Simulation summary

With r2SCAN, we obtain for Sr2Pt3Ga4Sn intermetallic (P-4m2, tetragonal) a reflectance at 450 nm of 51 %, a reflectance at 550 nm of 65 %, a reflectance at 633 nm of 63 % and a reflectance at 650 nm of 61 %.